Simulation summary

spinel MgSe4Tm2 by r2SCAN and r2SCAN+rVV10 -> highest polar LO phonon frequency 293 cm^-1
Cd4HgS5 in R3m by r2SCAN and r2SCAN+rVV10 -> highest polar LO phonon frequency 299 cm^-1
YbNbO4 in C2/c by r2SCAN and HSE06 -> highest polar LO phonon frequency 856 cm^-1
lutetium tungstate (Lu2W3O12) in C2/c by r²SCAN -> highest polar LO phonon frequency 971 cm^-1
AlBi3S6 in Cmc2_1 by r2SCAN and r2SCAN+rVV10 -> highest polar LO phonon frequency 480 cm^-1
Ca2O4Ti in Fddd by r²SCAN -> highest polar LO phonon frequency 821 cm^-1
samarium oxyfluoride (SmOF) in Pnma by r²SCAN -> highest polar LO phonon frequency 600 cm^-1
Ca2SiO3Cl2 in I4/m by r²SCAN -> highest polar LO phonon frequency 1082 cm^-1
Ag3CuIn4Te8 in P-4 by r2SCAN and r2SCAN+rVV10 -> highest polar LO phonon frequency 180 cm^-1
barium sulfate (BaSO4) in Cmcm by r²SCAN -> highest polar LO phonon frequency 1201 cm^-1
GaAlO3 in Pna21 by r²SCAN -> highest polar LO phonon frequency 882 cm^-1
BS3Sm in Pna2_1 by r²SCAN -> highest polar LO phonon frequency 897 cm^-1
CdMgS2 in P-4m2 by r²SCAN -> highest polar LO phonon frequency 390 cm^-1
C10H16CoO10 in P-1 by r2SCAN+U+rVV10 and HSE06 -> highest polar LO phonon frequency 3590 cm^-1
Al2Rb4S5 in Pna2_1 by r2SCAN and r2SCAN+rVV10 -> highest polar LO phonon frequency 519 cm^-1
lanthanum fluoride selenide (LaSeF) in P-6m2 by r²SCAN -> highest polar LO phonon frequency 373 cm^-1